| crystal | system | method | remark | net growth per cycle (GPC) of Rh at 200 °C [atoms/nm²] | net growth per cycle (GPC) of Si at 200 °C [atoms/nm²] | net growth per cycle (GPC) of Rh at 300 °C [atoms/nm²] | net growth per cycle (GPC) of Si at 300 °C [atoms/nm²] |
|---|---|---|---|---|---|---|---|
| thermal ALD of RhSi on Si-terminated MnP-type RhSi(011) (b < a < c) using RhH(PF$_3$)$_4$ followed by SiH$_2$Cl$_2$ | doses: 10 Pa for 2 s then 100 Pa for 10 s, with 5 s purges | a mean-field microkinetic model on r2SCAN+rVV10//rev-vdW-DF2 (worse than guessing on published processes) | this model missed its lab check; growth from the precursor alone may be false; no growth of RhSi; that may be false, as this functional puts deposition too far uphill; not yet steady | 0.00 | 0.00 | 0.10 | 0.14 |